compound, symmetry, system, method, ¹⁴N quadrupole coupling constant e²qQ/h [MHz], net spin within the atom's Voronoi cell [electrons]
wurtzite aluminium nitride, P6_3mc, "Ru replacing Al (RuAl), charge +2, spin 1/2, about Cs symmetry, nucleus: N with 3 Al at 1.95 to 1.96 Å and 1 Ru at 1.96 Å, 1.96 Å from the atom with the most spin", r²SCAN on HSE06 geometries, 2.52, 0.059